First-principles data

1. HoScO3 [Pnma]: DFT-r2SCAN rms displacement at 298 K (Ho, a) 0.061 Å, rms displacement at 298 K (Ho, b) 0.083 Å, rms displacement at 298 K (Ho, c) 0.070 Å, rms displacement at 298 K (Sc, a) 0.061 Å, rms displacement at 298 K (Sc, b) 0.064 Å, rms displacement at 298 K (Sc, c) 0.063 Å
2. Ho2OSeF2 [P63/m, No. 176]: DFT-r2SCAN rms displacement at 298 K (Ho, c) 0.064 Å, rms displacement at 298 K (Ho, perpendicular to c) 0.069 Å, rms displacement at 298 K (O, c) 0.072 Å, rms displacement at 298 K (O, perpendicular to c) 0.073 Å, rms displacement at 298 K (Se, c) 0.075 Å, rms displacement at 298 K (Se, perpendicular to c) 0.076 Å
3. RbEuSiS4 [P212121]: r²SCAN+rVV10 rms displacement at 298 K (Rb, a) 0.200 Å, rms displacement at 298 K (Rb, b) 0.157 Å, rms displacement at 298 K (Rb, c) 0.130 Å, rms displacement at 298 K (Eu, a) 0.102 Å, rms displacement at 298 K (Eu, b) 0.111 Å, rms displacement at 298 K (Eu, c) 0.116 Å
4. BaCe2O4 [Pnma]: r²SCAN+U rms displacement at 298 K (Ba, a) 0.089 Å, rms displacement at 298 K (Ba, b) 0.091 Å, rms displacement at 298 K (Ba, c) 0.091 Å, rms displacement at 298 K (Ce, a) 0.079 Å, rms displacement at 298 K (Ce, b) 0.068 Å, rms displacement at 298 K (Ce, c) 0.075 Å
5. FeSbSe [P21/c, No. 14]: DFT-r2SCAN rms displacement at 298 K (Se, a) 0.061 Å, rms displacement at 298 K (Se, b) 0.060 Å, rms displacement at 298 K (Se, c) 0.060 Å
6. BiInGa2S6 [C2/c, No. 15]: DFT-r2SCAN rms displacement at 298 K (Bi, a) 0.131 Å, rms displacement at 298 K (Bi, b) 0.106 Å, rms displacement at 298 K (Bi, c) 0.102 Å, rms displacement at 298 K (In, a) 0.129 Å, rms displacement at 298 K (In, b) 0.124 Å, rms displacement at 298 K (In, c) 0.103 Å
7. Tl2CdSnTe4 [I-42m, No. 121]: r²SCAN+rVV10 rms displacement at 298 K (Te, c) 0.138 Å, rms displacement at 298 K (Te, perpendicular to c) 0.136 Å
8. NbS3-HP [P21/m]: r²SCAN+rVV10 rms displacement at 298 K (Nb, a) 0.077 Å, rms displacement at 298 K (Nb, b) 0.067 Å, rms displacement at 298 K (Nb, c) 0.078 Å, rms displacement at 298 K (S, a) 0.089 Å, rms displacement at 298 K (S, b) 0.081 Å, rms displacement at 298 K (S, c) 0.090 Å
9. La5Mo2O12 [P1, No. 1]: r²SCAN+U rms displacement at 298 K (O, a) 0.084 Å, rms displacement at 298 K (O, b) 0.085 Å, rms displacement at 298 K (O, c) 0.086 Å
10. Zn2TeS [P-4m2]: DFT-r2SCAN rms displacement at 298 K (Zn, c) 0.114 Å, rms displacement at 298 K (Zn, perpendicular to c) 0.116 Å, rms displacement at 298 K (Te, c) 0.097 Å, rms displacement at 298 K (Te, perpendicular to c) 0.099 Å, rms displacement at 298 K (S, c) 0.100 Å, rms displacement at 298 K (S, perpendicular to c) 0.098 Å
11. Ba2SiO4 [P21/m]: DFT-r2SCAN rms displacement at 298 K (Ba, a) 0.099 Å, rms displacement at 298 K (Ba, b) 0.110 Å, rms displacement at 298 K (Ba, c) 0.098 Å, rms displacement at 298 K (Si, a) 0.088 Å, rms displacement at 298 K (Si, b) 0.090 Å, rms displacement at 298 K (Si, c) 0.094 Å
12. Ag2SiO3 [P212121]: DFT-r2SCAN rms displacement at 298 K (Ag, a) 0.118 Å, rms displacement at 298 K (Ag, b) 0.122 Å, rms displacement at 298 K (Ag, c) 0.134 Å, rms displacement at 298 K (Si, a) 0.086 Å, rms displacement at 298 K (Si, b) 0.092 Å, rms displacement at 298 K (Si, c) 0.093 Å
13. NbCoGe [Pnma, No. 62]: DFT-r2SCAN rms displacement at 298 K (Ge, a) 0.063 Å, rms displacement at 298 K (Ge, b) 0.059 Å, rms displacement at 298 K (Ge, c) 0.067 Å
14. Ag2Al2SeS3 [C2, No. 5]: DFT-r2SCAN rms displacement at 298 K (Se, a) 0.137 Å, rms displacement at 298 K (Se, b) 0.108 Å, rms displacement at 298 K (Se, c) 0.113 Å, rms displacement at 298 K (S, a) 0.112 Å, rms displacement at 298 K (S, b) 0.110 Å, rms displacement at 298 K (S, c) 0.110 Å
15. CuMg2O3 [C2/m]: DFT-r2SCAN rms displacement at 298 K (Cu, a) 0.061 Å, rms displacement at 298 K (Cu, b) 0.061 Å, rms displacement at 298 K (Cu, c) 0.074 Å, rms displacement at 298 K (Mg, a) 0.067 Å, rms displacement at 298 K (Mg, b) 0.063 Å, rms displacement at 298 K (Mg, c) 0.071 Å
16. SrAlO(BO3) [Pccn, No. 56]: DFT-r2SCAN rms displacement at 298 K (B, a) 0.082 Å, rms displacement at 298 K (B, b) 0.090 Å, rms displacement at 298 K (B, c) 0.090 Å, rms displacement at 298 K (O, a) 0.098 Å, rms displacement at 298 K (O, b) 0.098 Å, rms displacement at 298 K (O, c) 0.116 Å
17. NiAlCrO4 [P41, No. 76]: r²SCAN+U rms displacement at 298 K (Ni, c) 0.064 Å, rms displacement at 298 K (Ni, perpendicular to c) 0.068 Å, rms displacement at 298 K (Al, c) 0.060 Å, rms displacement at 298 K (Al, perpendicular to c) 0.061 Å, rms displacement at 298 K (Cr, c) 0.056 Å, rms displacement at 298 K (Cr, perpendicular to c) 0.057 Å
18. Sr2CuCl6 [P21/c, No. 14]: r²SCAN+rVV10 rms displacement at 298 K (Sr, a) 0.133 Å, rms displacement at 298 K (Sr, b) 0.114 Å, rms displacement at 298 K (Sr, c) 0.123 Å, rms displacement at 298 K (Cu, a) 0.128 Å, rms displacement at 298 K (Cu, b) 0.154 Å, rms displacement at 298 K (Cu, c) 0.112 Å
19. O3-NaScO2 [R-3m, No. 166]: DFT-r2SCAN rms displacement at 298 K (Na, c) 0.086 Å, rms displacement at 298 K (Na, perpendicular to c) 0.098 Å, rms displacement at 298 K (Sc, c) 0.072 Å, rms displacement at 298 K (Sc, perpendicular to c) 0.058 Å, rms displacement at 298 K (O, c) 0.073 Å, rms displacement at 298 K (O, perpendicular to c) 0.069 Å
20. BaSrAuN [Cmcm, No. 63]: r²SCAN+rVV10 rms displacement at 298 K (Au, a) 0.179 Å, rms displacement at 298 K (Au, b) 0.127 Å, rms displacement at 298 K (Au, c) 0.144 Å, rms displacement at 298 K (N, a) 0.107 Å, rms displacement at 298 K (N, b) 0.120 Å, rms displacement at 298 K (N, c) 0.108 Å
21. YOF [Pnma, No. 62]: DFT-r2SCAN rms displacement at 298 K (Y, a) 0.064 Å, rms displacement at 298 K (Y, b) 0.063 Å, rms displacement at 298 K (Y, c) 0.064 Å, rms displacement at 298 K (O, a) 0.081 Å, rms displacement at 298 K (O, b) 0.071 Å, rms displacement at 298 K (O, c) 0.067 Å
22. AgInTeSe [I212121, No. 24]: r²SCAN+rVV10 rms displacement at 298 K (Te, a) 0.135 Å, rms displacement at 298 K (Te, b) 0.152 Å, rms displacement at 298 K (Te, c) 0.149 Å, rms displacement at 298 K (Se, a) 0.143 Å, rms displacement at 298 K (Se, b) 0.139 Å, rms displacement at 298 K (Se, c) 0.157 Å
23. tetragonal PbTiO3 [P4mm]: DFT-r2SCAN rms displacement at 298 K (Pb, c) 0.088 Å, rms displacement at 298 K (Pb, perpendicular to c) 0.091 Å, rms displacement at 298 K (Ti, c) 0.080 Å, rms displacement at 298 K (Ti, perpendicular to c) 0.064 Å, rms displacement at 298 K (O, c) 0.098 Å, rms displacement at 298 K (O, perpendicular to c) 0.089 Å
24. La2SnO2S3 [Pnma]: DFT-r2SCAN rms displacement at 298 K (La, a) 0.074 Å, rms displacement at 298 K (La, b) 0.086 Å, rms displacement at 298 K (La, c) 0.073 Å, rms displacement at 298 K (Sn, a) 0.096 Å, rms displacement at 298 K (Sn, b) 0.082 Å, rms displacement at 298 K (Sn, c) 0.104 Å
25. ScPt2Si [Cmcm]: DFT-r2SCAN rms displacement at 298 K (Sc, a) 0.075 Å, rms displacement at 298 K (Sc, b) 0.072 Å, rms displacement at 298 K (Sc, c) 0.083 Å, rms displacement at 298 K (Pt, a) 0.082 Å, rms displacement at 298 K (Pt, b) 0.070 Å, rms displacement at 298 K (Pt, c) 0.065 Å
26. CaMgB14 [Imma, No. 74]: DFT-r2SCAN rms displacement at 298 K (Ca, a) 0.088 Å, rms displacement at 298 K (Ca, b) 0.070 Å, rms displacement at 298 K (Ca, c) 0.060 Å, rms displacement at 298 K (Mg, a) 0.062 Å, rms displacement at 298 K (Mg, b) 0.059 Å, rms displacement at 298 K (Mg, c) 0.085 Å
27. Rb2ZrAs2S6 [P-3]: r²SCAN+rVV10 rms displacement at 298 K (S, c) 0.140 Å, rms displacement at 298 K (S, perpendicular to c) 0.142 Å
28. Mo2CoB2 [Immm, No. 71]: DFT-r2SCAN rms displacement at 298 K (B, a) 0.059 Å, rms displacement at 298 K (B, b) 0.066 Å, rms displacement at 298 K (B, c) 0.068 Å
29. MgZnTeSe [R3m, No. 160]: r²SCAN+rVV10 rms displacement at 298 K (Se, c) 0.114 Å, rms displacement at 298 K (Se, perpendicular to c) 0.114 Å
30. α-Na2PtO3 [C2/c]: DFT-r2SCAN rms displacement at 298 K (O, a) 0.073 Å, rms displacement at 298 K (O, b) 0.074 Å, rms displacement at 298 K (O, c) 0.075 Å
31. CsPbPO4 [Pnma, No. 62]: DFT-r2SCAN rms displacement at 298 K (Cs, a) 0.151 Å, rms displacement at 298 K (Cs, b) 0.132 Å, rms displacement at 298 K (Cs, c) 0.151 Å, rms displacement at 298 K (Pb, a) 0.114 Å, rms displacement at 298 K (Pb, b) 0.141 Å, rms displacement at 298 K (Pb, c) 0.136 Å
32. Ca2GaGeN [P21/m]: DFT-r2SCAN rms displacement at 298 K (Ge, a) 0.090 Å, rms displacement at 298 K (Ge, b) 0.079 Å, rms displacement at 298 K (Ge, c) 0.115 Å, rms displacement at 298 K (N, a) 0.082 Å, rms displacement at 298 K (N, b) 0.099 Å, rms displacement at 298 K (N, c) 0.104 Å